Simulation summary

O at the Σ5 (001) twist grain boundary in fcc Rh, one solute atom per 0.72 nm² | RPBE (remark: the same calculation in r2SCAN missed its lab check) | min E_seg vs. interstitial solute in bulk Rh (E_seg < 0: segregation favored): -1.03 eV
C at the coincidence interface of Rh(111) with N-terminated TiN(111), one solute atom per 1.00 nm², matched at 16:13 surface cells, rotated by 13.9°, TiN strained by -0.4% and -0.4% | RPBE (remark: not checked against measurements; an idealized interface, with no sites tried inside the TiN) | min E_seg vs. interstitial solute in bulk Rh (E_seg < 0: segregation favored): -0.14 eV
C at the coincidence interface of Rh(111) with N-terminated wurtzite AlN(000-1), substituting on the most open Rh site, one solute atom per 0.75 nm², matched at 4:3 surface cells, rotated by 30°, AlN strained by -0.1% and -0.1% | r²SCAN (remark: not checked against measurements; an idealized interface, with no sites tried inside the AlN; the solute relaxes over 1 Å off that site) | segregation energy relative to an interstitial site in bulk Rh (negative = favorable segregation): -0.01 eV
B at the Rh(111)/α-quartz SiO2(0001) coincidence interface with O-terminated SiO2, solute on the most compressed Rh site, one per 0.81 nm², 13:4 cell match, 13.9° rotation, SiO2 strain -1.5% and -1.5% | r²SCAN (remark: not checked against measurements; an idealized interface, with no sites tried inside the SiO2; the solute relaxes over 1 Å off that site) | segregation energy relative to an interstitial site in bulk Rh (negative = favorable segregation): -1.35 eV